DFT results

- amorphous As28Ge28Te23Se21: r2SCAN+rVV10 (remark: a learned potential made the glass) dens. 4.96 g/cm3